DFT results

Crystal, Symmetry, Case, Theory, Cell volume per atom [A^3/atom]
PbTi2ZrO6, R32, -, SevenNet-0 (machine-learned potential), 12.0
Sn4S3Se, "Imm2, no. 44", -, rev-vdW-DF2, 24.8
Sn2LaKO6, "P4/mmm, no. 123", (001) in-plane biaxial strain of +0.5%, MACE-MPA-0 (machine-learned potential), 13.9
cubic perovskite BaMoO3, Pm-3m, -, DFT (PBEsol), 12.9